Computed values

Crystal  Space group  Functional  Result
TiSiC2  P-4m2, no. 115  PBEsol  C33 307.7 GPa; C44 64.55 GPa; Hill-averaged Poisson ratio 0.333; polycrystalline P-wave velocity 8.988 km s⁻¹; speed of sound (shear waves, polycrystal) 4.496 km s⁻¹; θD from the mean sound velocity 663.7 K
thiogallate-type CdAl2Se4  -  LDA  C33 58.63 GPa; C44 33.01 GPa; Hill-averaged Poisson ratio 0.273; polycrystalline P-wave velocity 3.869 km s⁻¹; speed of sound (shear waves, polycrystal) 2.162 km s⁻¹; θD from the mean sound velocity 247.3 K
LiPt5  P6/mmm  PBEsol  C33 427.0 GPa; C44 71.40 GPa; direction-averaged ωp 5.084 eV; ab-plane unscreened plasma frequency 5.081 eV; ωp ∥ c 5.091 eV; product of resistivity and electron mean free path, averaged over directions 10.33 10⁻¹⁶ Ω m²
ScCdGe  P63mc, no. 186  PBEsol  C33 114.2 GPa; C44 51.32 GPa; Hill-averaged Poisson ratio 0.336; polycrystalline P-wave velocity 4.280 km s⁻¹; speed of sound (shear waves, polycrystal) 2.128 km s⁻¹; θD from the mean sound velocity 265.9 K